| formula | symmetry | case | theory | remark | result |
|---|---|---|---|---|---|
| Y2Ni4ZnAs3 | P-4m2 | neutral Y vacancy, 30-atom cell | LDA | - | mean density of states in a window of roughly ±0.4 eV centred on EF 0.610 states/eV per atom |
| ordered ZrPtGe0.5Si0.5 | R3m, No. 160 | - | PBEsol | - | B0 163 GPa |
| ordered HfSnS3.5Se0.5 | Pm, No. 6 | neutral antisite Se on the Sn sublattice (Se_Sn) (next to 6 S), 24 atoms/cell | r2SCANh | - | calculated largest energy gap near the Fermi level 0.990 eV; calculated HOMO-LUMO gap 0.990 eV |
| ZrTi5 intermetallic | P-62m, No. 189 | (10-10) surface plane, 4.4 Å thick film | r2SCAN | - | surface energy σ 2.09 J m⁻² |
| Pb3SnS2Se2 | P4/mmm, No. 123 | (110) surface plane, 11.9 Å thick film | HSE06 | - | calculated lowest direct bandgap 1.669 eV |
| Ba2MgAl2As4 | C2/m | neutral O interstitial, 36-atom cell | revM11 | - | calculated largest energy gap near the Fermi level 5.601 eV; calculated HOMO-LUMO gap 5.601 eV |
| DyCuSn intermetallic | P6_3mc, No. 186 | - | BLYP+U+SOC | - | net spin moment 1.65 μ_B/atom |
| ordered CdS0.2Se0.2Te0.6 | Cm, No. 8 | neutral missing Cd atom (V_Cd) (next to 1 Se and 3 Te), 30 atoms/cell | PBEsol | doubtful | total spin magnetic moment of the cell 0.155 Bohr magnetons; largest on-site spin moment 0.026 Bohr magnetons |
| PbTe3 | P4/nmm | - | HSE06 | - | mean density of states in a window of roughly ±0.4 eV centred on EF 0.416 states/eV per atom |
| vanadium tantalum niobium carbide (VTa4NbC6) | P3m1, No. 156 | Mn atom occupying a vanadium lattice site (Mn_V), 1/4 substitution | MACE-MPA-0 (machine-learned potential) | - | energy of substitution 1.78 eV |
| FePt4Pd4 | I4/mmm | neutral C interstitial, 27-atom cell, from the pure elements | r2SCAN | doubtful: it includes the strain energy of another functional's geometry | formation energy 1.93 eV |
| calcium phosphide (CaP4) | P2_1/c, No. 14 | (010) surface plane, 5.2 Å thick film | HSE06 | - | surface energy σ 0.75 J m⁻² |